Calculated properties

Formula & Case & Functional & Remark & Result \\
\hline
SiMe3Cl adsorbed on Si(100)-(2×1), with one NH2 and one H on each dimer, and every NH2 on the same side of the row & coverage 0.85 per nm², intact & ωB97M-V//r²SCAN+rVV10 & not checked against measurements & energy of adsorption, negative when adsorption is favorable -0.48 eV \\
BH3 on Cl/Rh(111) at an Cl precoverage of 4.0 atoms/nm² & 1.01 nm² cell & RPBE//rev-vdW-DF2 & the same calculation in rev-vdW-DF2 missed its lab check on clean surfaces & Ead (negative = bound) -1.66 eV; ΔE_ads relative to the clean surface (positive = weaker adsorption) 0.38 eV \\
HCl adsorbed on amorphous HfO2 with 6.7 OH per nm² & coverage 0.84 per nm², intact & RPBE-D3//r²SCAN+rVV10 & not checked against measurements; one small patch, and a learned potential made the glass; at best metastable, as a reacted form is lower in r2SCAN+rVV10 & energy of adsorption, negative when adsorption is favorable -0.58 eV \\
C2H6 on am-SiO2 with a surface OH concentration of 4.1×10¹⁴ cm⁻² & coverage 0.69 per nm², intact & RPBE-D3//r²SCAN+rVV10 & the same calculation in r2SCAN+rVV10 missed its lab check; one small patch, and a learned potential made the glass; the surface is metastable, as it has a lower form & energy of adsorption, negative when adsorption is favorable -0.39 eV \\
BH2Cl on Mo(110) & - & RPBE//rev-vdW-DF2 & the same calculation in rev-vdW-DF2 missed its lab check & Ead (negative = bound) -1.98 eV; formation energy relative to BH3(g), HCl(g) and H2(g) -2.86 eV \\
CF3COOH/monolayer MoS2, freestanding & coverage 0.72 per nm², intact & rev-vdW-DF2//r²SCAN+rVV10 & not checked against measurements & energy of adsorption, negative when adsorption is favorable -0.31 eV \\
HCl/a-Al2O3 (7.2 F nm⁻²) & coverage 0.90 per nm², intact & RPA@PBEsol//r²SCAN+rVV10 & not checked against measurements; one small patch, and a learned potential made the glass; the surface is metastable, as it has a lower form; a bond of the surface opens & energy of adsorption, negative when adsorption is favorable -0.46 eV \\
SiMe3Cl adsorbed on Ge(100)-(2×1), with one H on each dimer atom & coverage 0.78 per nm², intact & rev-vdW-DF2//r²SCAN+rVV10 & not checked against measurements & energy of adsorption, negative when adsorption is favorable -0.30 eV \\
trifluoroacetylacetone (enol) adsorbed on bare Ru(0001) & coverage 0.99 per nm², intact & r²SCAN+rVV10 & this method missed its lab check & energy of adsorption, negative when adsorption is favorable -2.51 eV \\
tricarbonyl(1,3-cyclohexadiene)ruthenium adsorbed on bare Cu2O(111) & coverage 0.81 per nm², intact & r²SCAN+rVV10 & not checked against measurements; a bond of the surface opens & energy of adsorption, negative when adsorption is favorable -1.74 eV \\
Hf(NMe2)4 adsorbed on bare θ-TaN(0001), ending in Ta & coverage 1.12 per nm², intact & r²SCAN+rVV10 & this method missed its lab check; the surface is metastable, as it has a lower form; at best metastable, as a reacted form is lower in r2SCAN+rVV10 & energy of adsorption, negative when adsorption is favorable -4.07 eV \\
NbCl4* on Si-terminated NbSi2(10-12) & - & rev-vdW-DF2 & this method missed its lab check & Ead (negative = bound) -2.91 eV; formation energy referenced to solid Nb and gas-phase HCl and H2 -5.31 eV \\
SiH4 adsorbed on β-Si3N4(0001) with 6.0 OH and 6.0 NH per nm² & coverage 0.67 per nm², intact & HSE06-D3//r²SCAN+rVV10 & not checked against measurements; the surface is metastable, as it has a lower form & energy of adsorption, negative when adsorption is favorable -0.33 eV \\
BBr3 on W(110) & - & optB88-vdW//rev-vdW-DF2 & the same calculation in rev-vdW-DF2 missed its lab check; some starts fell apart, so it may be short-lived & Ead (negative = bound) -0.82 eV; formation energy relative to HBr(g), BH3(g) and H2(g) -2.93 eV \\
Zn(Me-amd)(C2H5) adsorbed on Ir(111) & Me-amd: N,N'-dimethylacetamidinate & rev-vdW-DF2 & this method missed its lab check & Ead (negative = bound) -3.06 eV; energy of formation from Zn(s), CH4(g), NH3(g) and H2(g) 3.60 eV \\
TaCl5 adsorption on isolated single-layer h-BN without a substrate & coverage 0.74 per nm², intact & r²SCAN+rVV10 & not checked against measurements & energy of adsorption, negative when adsorption is favorable -0.46 eV \\